Task: estimate the r2SCAN result for $\mathrm{O_{F}}$-$\mathrm{Vac_{F}}$ in calcium fluoride (Fm$\bar{3}$m) (charge 0) (remark: such values missed their lab check, which had only other elements).
Answer: initial-state shift in F 1s core-electron binding energy (ΔCEBE) from its perfect-crystal value, for a single atom 4.2 Å from the defect center -0.20 eV, F 1s binding energy shift from the defect-free crystal in the initial-state approximation, for one atom 5.6 Å from the defect centre (lower value of 2 site types at this distance) -0.21 eV and initial-state chemical shift of the fluorine 1s binding energy, referenced to the perfect lattice, for the atom with the higher value of 2 distinct kinds lying 5.6 Å from the centre of the defect 0.20 eV